Calculated properties

Task: estimate the HSE06 result for a (010) slab of HfZr2N [Immm] (8.8 Å thick film).
Answer: DOS near EF (about ±0.2 eV) 0.519 states/eV per atom

Q: What does r2SCAN give for a (110) slab of MgPtIn [F-43m] (8.9 Å thick film)?
A: The DOS near EF (about ±0.2 eV) is 0.409 states/eV per atom.